DFT results

Crystal	Space group	System	Functional	Result
Mg$_{3}$Nb$_{6}$O$_{11}$	#164	Zr$_{\mathrm{Nb}}$, 1 in 12	r²SCAN	cell parameter a 6.067 Å; unit cell dimension c 7.497 Å; avg. dopant–NN distance (5 neighbors) 2.158 Å; ΔV/V (per-atom volumes) 0.658 %
alpha-divanadium pentoxide	#59	Br$_{\mathrm{O}}$ (1-fold site), 1 in 20	PBEsol	cell parameter a 3.559 Å; lattice parameter b 11.25 Å; unit cell dimension c 5.334 Å; mean separation between the doped site and its nearest neighbour (NN) 2.243 Å; ΔV/V (per-atom volumes) 19.98 %
NbW3S6Se2	P-6m2	-	r2SCAN+rVV10	cell parameter a 3.234 Å; unit cell dimension c 25.23 Å
Ge3Si	Pmm2	P substituting for Ge (next to 4 Ge), 1 in 24	r²SCAN	cell parameter a 3.951 Å; lattice parameter b 6.516 Å; unit cell dimension c 6.827 Å; avg. dopant–NN distance (4 neighbors) 2.413 Å; ΔV/V (per-atom volumes) -0.311 %
TiS (titanium monosulphide)	#194	Se$_{\mathrm{S}}$, 6.25% Se	r²SCAN	cell parameter a 3.279 Å; unit cell dimension c 6.434 Å; avg. dopant–NN distance (6 neighbors) 2.554 Å; ΔV/V (per-atom volumes) 1.015 %
I$_{4}$Ra	#2	-	r²SCAN	cell parameter a 5.950 Å; lattice parameter b 8.834 Å; unit cell dimension c 9.381 Å; volumetric mass density 5.279 g/cm3; mean nearest-neighbour distance 3.192 Å; average I nearest-neighbor distance 3.090 Å
Hf2Mn3Ge4	Fmmm	-	PBEsol	cell parameter a 5.063 Å; lattice parameter b 8.779 Å; unit cell dimension c 11.96 Å; volumetric mass density 10.15 g/cm3; mean nearest-neighbour distance 2.520 Å; average distance d$_{avg}$ from Hf to the 15 nearest atoms 2.962 Å
Bi$_{2}$OS$_{2}$	#36	Pb$_{\mathrm{Bi}}$ (3-fold site), 1 in 12	r²SCAN	cell parameter a 3.933 Å; lattice parameter b 15.29 Å; unit cell dimension c 7.526 Å; mean separation between the doped site and its nearest neighbour (NN) 2.414 Å; ΔV/V (per-atom volumes) -0.409 %
C15 Co$_{2}$Ta	-	Al$_{\mathrm{Co}}$, 1 in 16	r²SCAN	cell parameter a 6.773 Å; avg. dopant–NN distance (6 neighbors) 2.410 Å; ΔV/V (per-atom volumes) 0.825 %
LaNiS$_{3}$Sc	#11	Se$_{\mathrm{S}}$ (4-fold site), 1 in 12	r²SCAN	cell parameter a 7.782 Å; lattice parameter b 3.789 Å; unit cell dimension c 8.369 Å; avg. dopant–NN distance (4 neighbors) 2.492 Å; ΔV/V (per-atom volumes) 0.843 %
AsHgP	#156	-	PBEsol	cell parameter a 3.414 Å; unit cell dimension c 6.856 Å; volumetric mass density 7.356 g/cm3; mean nearest-neighbour distance 2.681 Å; closest atom–atom distance 2.372 Å
chalcopyrite magnesium silicon diphosphide	-	Re$_{\mathrm{Si}}$, 1 in 8	HSE06	cell parameter a 5.699 Å; unit cell dimension c 10.30 Å; avg. dopant–NN distance (4 neighbors) 2.278 Å; ΔV/V (per-atom volumes) 0.910 %
Al$_{2}$As$_{5}$Ga$_{6}$N$_{3}$	#1	C$_{\mathrm{N}}$ (site 2 of 3), 1 in 6	r²SCAN	cell parameter a 3.625 Å; lattice parameter b 6.462 Å; unit cell dimension c 12.29 Å; avg. dopant–NN distance (4 neighbors) 2.009 Å; ΔV/V (per-atom volumes) 0.340 %
La2Pt4CuSi3	C222	Zn substituting for Pt (site 1 of 3), 1 in 12	r²SCAN	cell parameter a 6.065 Å; lattice parameter b 6.028 Å; unit cell dimension c 9.992 Å; avg. dopant–NN distance (4 neighbors) 2.528 Å; ΔV/V (per-atom volumes) -0.021 %
BaI2	P31m	-	r²SCAN	cell parameter a 9.220 Å; unit cell dimension c 5.217 Å
TiF	-	Br substituting for F in a sheet, 1 in 18	r²SCAN	cell parameter a 2.964 Å; thickness between the outermost atoms 5.397 Å; avg. dopant–NN distance (3 neighbors) 2.649 Å; change in the in-plane area per atom 0.841 %